First-principles data

- Ag2W5 (C2/m), (110) facet, t_film = 4.4 Å: HISS (remark: doubtful: it includes the strain energy of another functional's geometry) E_surf 3.08 J/m^2
- PdNi2S4 (I41/amd), neutral S vacancy, 28-atom cell, from the pure elements: DFT (LDA) (remark: doubtful: it includes the strain energy of another functional's geometry) energy of formation 1.78 eV
- AgFeKF6 (C2), (100) facet, t_film = 11.8 Å: optB88-vdW (remark: doubtful: it includes the strain energy of another functional's geometry) E_surf 0.50 J/m^2
- CuNiCo (P4/nmm): SCAN+rVV10 (remark: doubtful: it includes the strain energy of another functional's geometry) E_f 0.01 eV/atom
- AlNiPt2Co2, slab cut parallel to the (010) plane, thickness ≈ 7 Å, indices referred to the ordered cell: DFT-PBEsol unit-cell edge length a 5.220 angstrom, b lattice parameter 8.251 angstrom, mean NN distance 2.482 angstrom, distance between the outermost atomic planes 5.562 angstrom
- CoMo (Pmma): optB88-vdW computed energy band gap 0.00 eV
- Mo3Ta2S10 (Cm): HSE06+D3(BJ) computed energy band gap 0.00 eV
- SnZrSe4 (P21/m), Ga_{Sn}, site fraction 1/6: HSE06+D3(BJ) computed width of the largest electronic gap close to EF 1.003 eV, computed ε(lowest unoccupied) − ε(highest occupied) 0.000 eV